According to HSE12s, Sc₂Ru₃Al intermetallic (Cmmm, #65) has an electronic DOS in a window of about ±0.2 eV centered on the Fermi energy of 0.482 states/eV per atom. At the GFN1-xTB (tight binding) level, Al₃P₂As (Pmn2₁, #31) (remark: without LO-TO splitting) shows a highest optical phonon frequency at Γ of 424 cm-1. According to PBEsol+DMFT, Rh₂AgGe (rhodium silver germanide) (P4/mmm, #123) has a largest paramagnetic-state d-shell local moment at long times of 0.086 μB, a largest instantaneous d-electron local moment of 1.182 μB and a quasiparticle mass enhancement factor m*/m_b of 1.185. At the PET-OMat-S (machine-learned potential) level, WCo₃Al₂ intermetallic (P4/mmm, #123) (+1.5% biaxial strain in the (001) plane) shows an E_strain of 5.082 meV atom⁻¹ and an average in-plane normal stress (+ tensile, − compressive) of 4.405 GPa. At the GFN1-xTB (tight binding) level, GeSi₅ (P3m1, #156) (-2.25% biaxial strain in the (0001) plane) shows a mean atomic volume of 21.6 Å3/atom. At the PET-MAD-S 1.6 (machine-learned potential) level, Sc₂InN₃ (scandium indium nitride) (I4/mmm, #139) (+2.25% biaxial strain in the (001) plane) shows an E_strain of 12.24 meV atom⁻¹ and an average in-plane normal stress (+ tensile, − compressive) of 6.998 GPa. At the PET-OMAD-S (machine-learned potential) level, W₃Ta intermetallic (Pm-3n, #223) shows a shear modulus (VRH average) of 112.4 GPa, an E_VRH of 295.6 GPa, an elastic tensor component C11 of 488.6 GPa, an elastic tensor component C12 of 155.9 GPa, an elastic tensor component C44 of 85.99 GPa and a VRH Poisson's ratio of 0.315. According to rVV10, vanadium(IV) sulfide (R-3m, #166) (+0.8% biaxial strain in the (0001) plane) has a net magnetic moment μ of 0.19 μ_B/atom.